DFT results

formula	symmetry	system	functional	remark	result
MnSeF	P3m1	isolated sheet, 1 layer	r2SCAN meta-GGA	doubtful	work function 5.57 eV
TaNbW2Co12	Pmm2	v_W^{0} defect (site 2 of 2), 32-atom cell, from the pure elements	r2SCAN+rVV10	-	formation energy 3.25 eV
PdAu4Ag4	I4/mmm	Pt_Ag defect, 1 in 12	DFT-LDA	doubtful: it includes the strain energy of another functional's geometry	substitution energy 0.18 eV
NbW4Mo (0 1 0) surface	Amm2	9.5 Å film	r2SCAN meta-GGA	-	surface energy 3.94 J/m²
CaRuCoSi2 (1 0 0) surface	I-4m2	12.0 Å film	HSEsol	-	computed band gap 0.00 eV
Ca2MnSnSe4	P2/m	neutral Sn-on-Se antisite (next to 3 Ca, 1 Mn and 2 Sn), 32-atom cell	r2SCAN+rVV10	-	largest spin moment on one atom 4.620 μB
W2Fe3P (10-10) surface	P63/mmc	8.2 Å film	DFT (PBEsol)	-	surface energy 3.43 J/m²
Sn4Hg2Se3Te3	Pm	-	DFT-LDA	-	computed band gap 0.38 eV
InAl5N3As3	Cm	-	HSE06 hybrid DFT	-	computed widest gap near the Fermi level 0.423 eV; computed gap between filled and empty levels 0.423 eV
In4GaAl2As7	R3m	Al_In^{0} defect (site 4 of 4), 42-atom cell	MS-B86bl	-	computed widest gap near the Fermi level 0.266 eV; computed gap between filled and empty levels 0.266 eV
ZrZnInAl	Pmmm	Pb_In defect, 1 in 8	DFT (PBEsol)	-	substitution energy 0.91 eV
TiV2MoO10	P4	neutral V vacancy, 28-atom cell	r2SCAN meta-GGA	-	largest shift of a host atom 1.788 Å
Au4Cu5Zn (0 1 0) surface	C2/m	3.9 Å film	r2SCAN meta-GGA	-	work function 4.91 eV
Mn6Ge2P (10-10) surface	P-62m	21.9 Å film	r2SCAN meta-GGA	-	surface energy 1.67 J/m²
TaNb4Se2S2 (0 0 1) surface	C2/m	6.9 Å film	r2SCAN meta-GGA	-	surface energy 0.83 J/m²
Ca5Sb3	P63/mcm	Bi_Sb defect, 1 in 12	DFT-LDA	-	density of states within about 0.4 eV of the Fermi level 0.338 states/eV per atom
RuCu3Al8	Pm-3m	Cd_Al defect, 1 in 32	HSE06 hybrid DFT	-	density of states within about 0.4 eV of the Fermi level 0.316 states/eV per atom
Zr2WMoC4	P2/m	W_Mo^{0} defect, 32-atom cell, from the pure elements	PET-OMat-S (machine-learned potential)	-	formation energy 0.08 eV
TaSn2S3Se3	Cm	-	rev-vdW-DF2	doubtful: the average over energy may be far from the value at the Fermi level itself, and can even change the other way	density of states within about 0.4 eV of the Fermi level 0.299 states/eV per atom
AuSnInSe3	Cmcm	-	HSE06 hybrid DFT	-	volume 26.1 Å³ per atom
YRhAu2	I4/mmm	-	PET-OMat-S (machine-learned potential)	-	bulk modulus 131 GPa
HgP2	Cm	As substituting for P (site 2 of 2), 1 in 24	DFT-LDA	doubtful: it includes the strain energy of another functional's geometry	substitution energy 0.17 eV
YFBr2	-	v_Br^{0} defect in a sheet, 36-atom cell	AM05	doubtful	electron affinity 3.42 eV
SeS2	P1	-	r2SCAN+D3(BJ)	-	lattice constant a 4.573 Å; lattice constant b 6.268 Å; lattice constant c 6.285 Å